DFT results

- La2Ni3Si2(100) surface (#12), 9.5 Å film: HISS+SOC work function Φ 2.36 eV
- CaScSe2 (P4/nmm), (100) surface, 6.0 Å film: DFT (PBEsol) work function Φ 3.05 eV
- Ni3Sn2(10-11) surface (#166), 8.8 Å film: DFT (PBEsol) work function Φ 4.47 eV
- In2GaTe3(100) surface (#12), 19.2 Å film: DFT-LDA work function Φ 4.51 eV
- Hf2CSb(11-20) surface (#194), 5.1 Å film: r2SCAN meta-GGA work function Φ 3.97 eV
- CuSnSb (F-43m), (110) surface, 9.1 Å film: HISS (remark: doubtful) work function Φ 4.62 eV
- CaLa2Ag6(10-10) surface (#191), 21.4 Å film: DFT (PBEsol) work function Φ 3.48 eV
- HfPtGe(001) surface (#62), 11.5 Å film: WC work function Φ 4.00 eV